First-principles data

According to r2SCAN+SOC, C₁₁H₉BrO₄ in P2₁ has a spin-orbit-induced spin splitting in the valence band of 0.00 meV and a spin-orbit-induced spin splitting in the conduction band of 0.00 meV.
According to r2SCAN+SOC, LaGaTe₂ in R3̄m has a spin-orbit-induced spin splitting in the valence band of 0.00 meV, a valence-band spin-splitting coefficient α of 0.00 eV Å, a spin-orbit-induced spin splitting in the conduction band of 0.00 meV and a spin-splitting strength α in the conduction band of 0.00 eV Å.
At the r2SCAN+SOC level, SiO₂ in P2/c shows a spin-orbit-induced spin splitting in the valence band of 0.00 meV, a valence-band spin-splitting coefficient α of 0.00 eV Å, a spin-orbit-induced spin splitting in the conduction band of 0.00 meV and a spin-splitting strength α in the conduction band of 0.00 eV Å.
At the r2SCAN+SOC level, AgScV2O7 in C2 shows a spin-orbit-induced spin splitting in the valence band of 0.00 meV and a spin-orbit-induced spin splitting in the conduction band of 11 meV.
According to r2SCAN+SOC, CeBr₃F in Pmma has a spin-orbit-induced spin splitting in the valence band of 0.00 meV, a valence-band spin-splitting coefficient α of 0.00 eV Å, a spin-orbit-induced spin splitting in the conduction band of 0.00 meV and a spin-splitting strength α in the conduction band of 0.00 eV Å.
According to r2SCAN+SOC, LiTaIrGa in F4̄3m has a spin-orbit-induced spin splitting in the valence band of 150 meV, a spin-orbit-induced spin splitting in the conduction band of 0.00 meV and a spin-splitting strength α in the conduction band of 0.21 eV Å.
According to r2SCAN+SOC, Cs2Ag2TiSe4 in C222 has a spin-orbit-induced spin splitting in the valence band of 17 meV, a spin-orbit-induced spin splitting in the conduction band of 0.00 meV and a spin-splitting strength α in the conduction band of 0.06 eV Å.
According to r2SCAN+SOC, AuAsSe₄ in P1̄ has a spin-orbit-induced spin splitting in the valence band of 0.00 meV, a valence-band spin-splitting coefficient α of 0.00 eV Å, a spin-orbit-induced spin splitting in the conduction band of 0.00 meV and a spin-splitting strength α in the conduction band of 0.00 eV Å.
At the r2SCAN+SOC level, FrLiMoO₄ in F4̄3m shows a spin-orbit-induced spin splitting in the valence band of 0.00 meV, a spin-orbit-induced spin splitting in the conduction band of 4 meV and a spin-splitting strength α in the conduction band of 0.08 eV Å.
According to r2SCAN+SOC, C₁₆H₁₄S₂ in P1̄ has a spin-orbit-induced spin splitting in the valence band of 0.00 meV, a valence-band spin-splitting coefficient α of 0.00 eV Å, a spin-orbit-induced spin splitting in the conduction band of 0.00 meV and a spin-splitting strength α in the conduction band of 0.00 eV Å.
At the r2SCAN+SOC level, BiSbO₃ in C2/c shows a spin-orbit-induced spin splitting in the valence band of 0.00 meV, a valence-band spin-splitting coefficient α of 0.00 eV Å, a spin-orbit-induced spin splitting in the conduction band of 0.00 meV and a spin-splitting strength α in the conduction band of 0.00 eV Å.
At the r2SCAN+SOC level, ThPoO in P4/nmm shows a spin-orbit-induced spin splitting in the valence band of 0.00 meV, a valence-band spin-splitting coefficient α of 0.00 eV Å, a spin-orbit-induced spin splitting in the conduction band of 0.00 meV and a spin-splitting strength α in the conduction band of 0.00 eV Å.
According to r2SCAN+SOC, Tl₂PbHfSe₄ in C2/c has a spin-orbit-induced spin splitting in the valence band of 0.00 meV, a valence-band spin-splitting coefficient α of 0.00 eV Å, a spin-orbit-induced spin splitting in the conduction band of 0.00 meV and a spin-splitting strength α in the conduction band of 0.00 eV Å.
At the r2SCAN+SOC level, Rb6AuBr3Cl2 in C2/m shows a spin-orbit-induced spin splitting in the valence band of 0.00 meV, a valence-band spin-splitting coefficient α of 0.00 eV Å, a spin-orbit-induced spin splitting in the conduction band of 0.00 meV and a spin-splitting strength α in the conduction band of 0.00 eV Å.
According to r2SCAN+SOC, Rb₂Au₂SeS in Amm2 has a spin-orbit-induced spin splitting in the valence band of 0.00 meV and a spin-orbit-induced spin splitting in the conduction band of 1 meV.
At the r2SCAN+SOC level, SrS₃O₉ in P2₁ shows a spin-orbit-induced spin splitting in the valence band of 0.00 meV and a spin-orbit-induced spin splitting in the conduction band of 0.00 meV.
According to r2SCAN+SOC, C₆H₁₅N₃O₇ in P2₁ has a spin-orbit-induced spin splitting in the valence band of 0.00 meV and a spin-orbit-induced spin splitting in the conduction band of 0.00 meV.
According to r2SCAN+SOC, C₂₄H₂₆O₆S₂ in P1̄ has a spin-orbit-induced spin splitting in the valence band of 0.00 meV, a valence-band spin-splitting coefficient α of 0.00 eV Å, a spin-orbit-induced spin splitting in the conduction band of 0.00 meV and a spin-splitting strength α in the conduction band of 0.00 eV Å.
At the r2SCAN+SOC level, C₁₄H₁₃AgClN₅O₄ in P2₁/m shows a spin-orbit-induced spin splitting in the valence band of 0.00 meV, a valence-band spin-splitting coefficient α of 0.00 eV Å, a spin-orbit-induced spin splitting in the conduction band of 0.00 meV and a spin-splitting strength α in the conduction band of 0.00 eV Å.
At the r2SCAN+SOC level, Cs₄Rb₂BiAs in P6̄m2 shows a spin-orbit-induced spin splitting in the valence band of 16 meV, a valence-band spin-splitting coefficient α of 0.20 eV Å and a spin-orbit-induced spin splitting in the conduction band of 0.00 meV.
At the r2SCAN+SOC level, CsAuI₂Br in I4/mmm shows a spin-orbit-induced spin splitting in the valence band of 0.00 meV, a valence-band spin-splitting coefficient α of 0.00 eV Å, a spin-orbit-induced spin splitting in the conduction band of 0.00 meV and a spin-splitting strength α in the conduction band of 0.00 eV Å.
According to r2SCAN+SOC, ScMoO₄Br in C2/m has a spin-orbit-induced spin splitting in the valence band of 0.00 meV, a valence-band spin-splitting coefficient α of 0.00 eV Å, a spin-orbit-induced spin splitting in the conduction band of 0.00 meV and a spin-splitting strength α in the conduction band of 0.00 eV Å.
According to r2SCAN+SOC, C₆H₆AgBF₄N₄ in Pc has a spin-orbit-induced spin splitting in the valence band of 0.00 meV and a spin-orbit-induced spin splitting in the conduction band of 0.00 meV.
At the r2SCAN+SOC level, Cs₂ZrAg₂Po₄ in C222 shows a spin-orbit-induced spin splitting in the valence band of 46 meV, a valence-band spin-splitting coefficient α of 0.44 eV Å, a spin-orbit-induced spin splitting in the conduction band of 13 meV and a spin-splitting strength α in the conduction band of 0.34 eV Å.
At the r2SCAN+SOC level, RbKSnO₃ in C2/c shows a spin-orbit-induced spin splitting in the valence band of 0.00 meV, a valence-band spin-splitting coefficient α of 0.00 eV Å, a spin-orbit-induced spin splitting in the conduction band of 0.00 meV and a spin-splitting strength α in the conduction band of 0.00 eV Å.
According to r2SCAN+SOC, KNbCl₆ in C2/c has a spin-orbit-induced spin splitting in the valence band of 0.00 meV, a valence-band spin-splitting coefficient α of 0.00 eV Å, a spin-orbit-induced spin splitting in the conduction band of 0.00 meV and a spin-splitting strength α in the conduction band of 0.00 eV Å.
According to r2SCAN+SOC, CsHg₂AlS₄ in I222 has a spin-orbit-induced spin splitting in the valence band of 0.00 meV, a valence-band spin-splitting coefficient α of 0.07 eV Å, a spin-orbit-induced spin splitting in the conduction band of 0.00 meV and a spin-splitting strength α in the conduction band of 0.12 eV Å.
At the r2SCAN+SOC level, Ca3GeS4 in Pmm2 shows a spin-orbit-induced spin splitting in the valence band of 9 meV, a valence-band spin-splitting coefficient α of 0.14 eV Å, a spin-orbit-induced spin splitting in the conduction band of 51 meV and a spin-splitting strength α in the conduction band of 0.57 eV Å.
According to r2SCAN+SOC, C₅H₆O₃ in P2₁/c has a spin-orbit-induced spin splitting in the valence band of 0.00 meV, a valence-band spin-splitting coefficient α of 0.00 eV Å, a spin-orbit-induced spin splitting in the conduction band of 0.00 meV and a spin-splitting strength α in the conduction band of 0.00 eV Å.
At the r2SCAN+SOC level, Na₃Rh₃SnO₈ in R3̄m shows a spin-orbit-induced spin splitting in the valence band of 0.00 meV, a valence-band spin-splitting coefficient α of 0.00 eV Å, a spin-orbit-induced spin splitting in the conduction band of 0.00 meV and a spin-splitting strength α in the conduction band of 0.00 eV Å.
According to r2SCAN+SOC, SbPoCl in P6₃mc has a spin-orbit-induced spin splitting in the valence band of 63 meV, a valence-band spin-splitting coefficient α of 2.6 eV Å, a spin-orbit-induced spin splitting in the conduction band of 0.00 meV and a spin-splitting strength α in the conduction band of 0.38 eV Å.
According to r2SCAN+SOC, Cs2NaBiBr6 in P21/c has a spin-orbit-induced spin splitting in the valence band of 0.00 meV, a valence-band spin-splitting coefficient α of 0.00 eV Å, a spin-orbit-induced spin splitting in the conduction band of 0.00 meV and a spin-splitting strength α in the conduction band of 0.00 eV Å.